Computed values

When the (110) surface of Ag2Cu3F8 in C2/m (5.1 Å film) is calculated with PBEsol+U (remark: doubtful), the work function is 6.03 eV.
When the (110) surface of TaRuO4 in I41md (9.6 Å film) is calculated with PBEsol (remark: doubtful), the work function is 6.23 eV.
We ran AM05 on Y substituting for Zr in a sheet of ZrSnSe$_{4}$ (1 out of 4) (remark: doubtful) and found that its work function is 6.13 eV.
We ran r2SCAN on a ScNb$_{2}$B$_{6}$(10$\bar{1}$0) slab in P6/mmm, hexagonal (d$_{slab}$ = 13.9 Å) and found that its work function is 4.92 eV.
We ran r2SCAN on a (100) film of TaWAu (about 8 Å thick, with Cu for the outermost Au) and found that its work function is 4.12 eV.
We ran HSE06 on the (11-20) surface of NbAu2Ag in R3m (8.7 Å film) and found that its work function is 4.37 eV.
When the (010) surface of ZrMoSi in Pnma (7.0 Å film) is calculated with r²SCAN+SOC, the work function is 3.86 eV.
When a Ba$_{2}$Ca$_{3}$Ag$_{2}$(110) slab in C2/m, monoclinic (d$_{slab}$ = 4.2 Å) is calculated with r²SCAN+SOC, the work function is 2.41 eV.
When a (0001) slab of AuPt2Te3 in P-3m1 (5.1 Å slab) is calculated with PBEsol, the work function is 5.00 eV.
We ran HSE06 on a (001) film of Ni3GeSi2 (about 8 Å thick ({101} on the underlying tetragonal axes), with Co for the outermost Ni) (remark: doubtful) and found that its work function is 4.23 eV.
When a TiCoAl(001) slab in Cmcm, orthorhombic (d$_{slab}$ = 8.0 Å) is calculated with PBEsol, the work function is 4.20 eV.
We ran r²SCAN+rVV10 on a Sc$_{4}$ZrNi$_{5}$(110) slab in P4/mmm, tetragonal (d$_{slab}$ = 6.6 Å) and found that its work function is 3.68 eV.
We ran r2SCAN on a Ru$_{2}$RhNi$_{2}$Al$_{5}$(110) slab in P4mm, tetragonal (d$_{slab}$ = 4.2 Å) and found that its work function is 4.81 eV.
When a Hf$_{2}$Ni$_{2}$Sn(100) slab in P4$_{2}$/mnm, tetragonal (d$_{slab}$ = 14.0 Å) is calculated with HSE06, the work function is 3.79 eV.
When a Hf$_{2}$VC$_{3}$(001) slab in I4/mmm, tetragonal (d$_{slab}$ = 13.3 Å) is calculated with r²SCAN+SOC, the work function is 3.56 eV.
When a CaNbRh$_{2}$(110) slab in P4/mmm, tetragonal (d$_{slab}$ = 8.9 Å) is calculated with rVV10, the work function is 3.84 eV.